We ran r2SCAN meta-GGA on the (100) face of H$_2$V$_2$O$_5$ in C2/m, monoclinic (film 6.0 angstroms in thickness) and found that its CBM depth below vacuum is 4.9 eV. When the (100) face of CsNaHgTe$_2$ in I-4m2, tetragonal (film 7.1 angstroms in thickness) is calculated with r2SCAN meta-GGA, the CBM depth below vacuum is 3.4 eV.